DFT results

Task: estimate the PBEsol result for Ti3Nb3Si4 [No. 38] (remark: without LO-TO splitting).
Answer: highest zone-center phonon frequency 476 cm⁻¹

Q: What does PBEsol give for HgMg3S2Se2 [No. 25] (remark: without LO-TO splitting)?
A: The highest zone-center phonon frequency is 355 cm⁻¹.

Task: estimate the HISS result for Ba2LaRuO6 [No. 148] (ε_biax = -1.5% in the (0001) plane) (remark: not the ground state; without LO-TO splitting).
Answer: highest zone-center phonon frequency 810 cm⁻¹

Task: estimate the r²SCAN+rVV10 result for NbF4 [I4/mmm] (remark: without LO-TO splitting).
Answer: highest zone-center phonon frequency 629 cm⁻¹

Q: What does HSEsol give for Si2SnGe [No. 9] (-1% [001] uniaxial strain) (remark: without LO-TO splitting)?
A: The highest zone-center phonon frequency is 506 cm⁻¹.

Q: What does SevenNet-0 (machine-learned potential) give for FeIrSi8 [No. 65] (remark: without LO-TO splitting)?
A: The highest zone-center phonon frequency is 450 cm⁻¹.

Task: estimate the PET-MAD-S 1.6 (machine-learned potential) result for Al3P2As [No. 119] (remark: without LO-TO splitting).
Answer: highest zone-center phonon frequency 444 cm⁻¹

Q: What does r²SCAN+D3(BJ) give for Cs3AuI2 [I4/mmm] (remark: without LO-TO splitting)?
A: The highest zone-center phonon frequency is 76 cm⁻¹.